Calculations on the (001) surface of Fe2NiB (Pnma, no. 62) with r2SCAN yield a surface energy per unit area of 2.45 J m-2.

Calculations on the (101) surface of Mn3Co4Al (I4/mmm) with r2SCAN yield a surface energy per unit area of 2.65 J m-2.

Calculations on the (101) surface of Fe2Be (I4/mcm, no. 140) with r2SCAN yield a surface energy per unit area of 2.56 J m-2.

With r2SCAN, we obtain for the (001) surface of SrTiN2 (P4/nmm, no. 129) a surface energy per unit area of 0.75 J m-2.